formula  functional  remark  log10 of an upper bound on the rate constant in s⁻¹ (300 °C, in 100 Pa of N2)
the gas-phase reaction O3 → O2 + O  a collision-limit estimate on r²SCAN-D4//PBE0-D3(BJ) with Lindemann falloff  not checked against measurements  0.2
the gas-phase reaction Al(N(CH3)2)2F → Al(N(CH3)2)F + N(CH3)2  a collision-limit estimate on ωB97M-V//PBE0-D3(BJ) with Lindemann falloff  not checked against measurements  -15.6
gas-phase reaction SiCl3CH2CHCH2 → SiCl3CHCHCH2 + H  a collision-limit estimate on ωB97M(2)//PBE0-D3(BJ) with Lindemann falloff  not checked against measurements  -16.3
gas-phase reaction PhMe → cyclo[CCHCHCHCHCH] + CH3  a collision-limit estimate on CCSD(T)//PBE0-D3(BJ) with Lindemann falloff  not checked against measurements  -20.7